DFT results

When trigonal Ga2B4As3Sb3 in P3m1, trigonal is calculated with r2SCAN+D3(BJ) (remark: doubtful: it includes the strain energy of another functional's geometry), the formation energy is 0.1 eV/atom.
When trigonal SnWS3Se in P3m1, trigonal is calculated with MS-PBEl (remark: doubtful: it includes the strain energy of another functional's geometry), the formation energy is -0.2 eV/atom.
We ran DFT-PBEsol on tetragonal Ca2Sb in P4/nmm, tetragonal and found that its formation energy is -0.8 eV/atom.
When LaCuGe2Si in I4mm is calculated with DFT-r2SCAN, the formation energy is -0.4 eV/atom.
We ran WC on Sc2YN3 in P21/m (remark: doubtful: it includes the strain energy of another functional's geometry) and found that its formation energy is -2.2 eV/atom.
When trigonal VReP2 in P-3m1, trigonal is calculated with DFT-r2SCAN, the formation energy is -0.6 eV/atom.
When monoclinic MgV2S4 in C2/m, monoclinic is calculated with SOGGA, the formation energy is -1.1 eV/atom.
When InGa2BAs2P2 in Cm is calculated with DFT-PBEsol, the formation energy is -0.1 eV/atom.
When tetragonal Fe6ZnSi in P4/mmm, tetragonal is calculated with DFT-HSE06, the formation energy is 0.0 eV/atom.
When tetragonal Tl3Cd2Cl7 in I4/mmm, tetragonal is calculated with PBEsol+SOC (remark: doubtful: it includes the strain energy of another functional's geometry), the formation energy is -1.0 eV/atom.
We ran optB88-vdW on monoclinic LiAg2Sc3O6 in C2/m, monoclinic (remark: doubtful: it includes the strain energy of another functional's geometry) and found that its formation energy is -2.7 eV/atom.
When tetragonal Cd4SSe2Te in P-4m2, tetragonal is calculated with PBEsol+D3(BJ)-ATM, the formation energy is -0.5 eV/atom.
When W3Mo in P4/nmm is calculated with DFT-HSE06, the formation energy is 0.0 eV/atom.
We ran PET-OMAD-S (machine-learned potential) on rhombohedral K2CaPbBr6 in R3, rhombohedral and found that its formation energy is -1.7 eV/atom.
When Au2ZnGeSe4 in I-42m is calculated with r2SCAN+SOC, the formation energy is -0.2 eV/atom.
When InY4Zn2Al in R-3m is calculated with DFT-HSE06, the formation energy is -0.5 eV/atom.